Computed values

vitreous SiO$_2$, one Ne atom, one amorphous cell, at its Si6O6 ring bottleneck, nearest atom 2.3 Å from the center in the gas-free matrix, minimum penetrant–matrix distance Ne–O 2.51 Å by PBE0-D3(BJ) on r2SCAN+rVV10 geometries (remark: not checked against measurements; a learned potential made the glass) => overall permeation barrier along the optimal minimum-energy path (MEP) through the glass, referenced to the isolated gas species 0.41 eV, energy barrier for diffusion along the easiest path through the glass (highest point minus lowest-energy site) 0.51 eV